First-principles data

Hf4Re3Al (#47) by r2SCAN meta-GGA => formation enthalpy -0.41 eV atom⁻¹